[r2SCAN] PrNiHg(1 1 1) (Cmcm, orthorhombic), spin-unpolarized: specific surface energy = 0.88 J/m^2
[r2SCAN] Th3AsN3(0001) (R3m, rhombohedral) (remark: may be polar): specific surface energy = 1.35 J/m^2
[r2SCAN] Sn5S6(2 0 -1) (C2/m, monoclinic): specific surface energy = 0.16 J/m^2
[r2SCAN+rVV10] LaNiAs2(1 0 2) (P4/nmm, tetragonal), spin-unpolarized: specific surface energy = 1.04 J/m^2
[r2SCAN] Nd2Al3Si(1 1 1) (Pmm2, orthorhombic): specific surface energy = 1.14 J/m^2
[r2SCAN] Dy4NiHg (F-43m), (111) surface, no spin: specific surface energy = 1.12 J/m^2
[r2SCAN+rVV10] HgZn2Te3(1 0 1) (Cc, monoclinic): specific surface energy = 0.37 J/m^2
[r2SCAN] YNi5Ga7(0 0 1) (Imm2, orthorhombic), spin-unpolarized: specific surface energy = 1.35 J/m^2
[r2SCAN] Mn4Co3(40-41) (R-3, rhombohedral): specific surface energy = 2.38 J/m^2
[r2SCAN] Zr8Bi(3 0 1) (I4/mmm, tetragonal): specific surface energy = 1.47 J/m^2
[r2SCAN+rVV10] CdSnSb2(1 1 2) (I-42d, tetragonal): specific surface energy = 0.61 J/m^2
[r2SCAN] Mg2Ni7(1 1 0) (C2/m, monoclinic): specific surface energy = 1.88 J/m^2
[r2SCAN] Fe2MnAl (I4/mmm), (112) surface: specific surface energy = 1.90 J/m^2
[r2SCAN] Sn3Ge(0 0 1) (P-4m2, tetragonal): specific surface energy = 0.72 J/m^2
[r2SCAN] tetracalcium aluminoferrite (Ca2FeAlO5) (Ima2, orthorhombic), (0 1 0) face: specific surface energy = 1.34 J/m^2
[r2SCAN] NbCu2(21-30) (P6/mmm, hexagonal): specific surface energy = 2.50 J/m^2